Calculated properties

LAK predicts that PtN2 (space group Pa-3) (+1% [001] uniaxial strain) has an electron band mass of 0.59 m_e.